Simulation summary

formula; system; theory; remark; result
surface reaction HI_ad → H_ad + I_ad on Mo(110) in the presence of 10.7 preadsorbed F per nm²; A = 1.12 nm²; optB88-vdW//rev-vdW-DF2; "the same calculation in rev-vdW-DF2 missed its lab check on clean surfaces' barriers; an adsorbed state may be short-lived; the layer has a lower arrangement that the search missed; the layer rearranges into a higher form than its reference, and a lower one may exist; the saddle is mainly another motion than the bond's breaking; the top lies below the separated reactants or products"; activation barrier from the adsorbed reactant -0.01 eV
the reaction chd* → cyclo[CH2CHCHCHCHCH]* + H* on Ir(111) precovered with 3.1 acac per nm²; 1.61 nm² cell, acac: acetylacetonate, chd: 1,3-cyclohexadiene; r2SCAN+rVV10//rev-vdW-DF2; "the same calculation in rev-vdW-DF2 missed its lab check on clean surfaces' barriers; the layer has a lower arrangement that the search missed; the layer rearranges into a higher form than its reference, and a lower one may exist; the search may have missed a lower arrangement of the layer"; "activation barrier from the adsorbed reactant 0.52 eV; energy of the transition state relative to the gas-phase reactant 0.04 eV"